Simulation summary

Task: estimate the r2SCAN+rVV10 result for monoclinic (P21/c) Hf0.5Zr0.5O2 with Ti on 6.25% of the cation sites (clamped to the polar phase's (001) plane at -1% biaxial strain, in its own lowest orientation, one quasi-random Hf15Zr15Ti2O64 cell).
Answer: mean Bader charge on Ti atoms 2.35 e, mean Bader charge on Hf atoms 2.72 e, mean Bader charge on Zr atoms 2.68 e and mean Bader charge on O atoms -1.34 e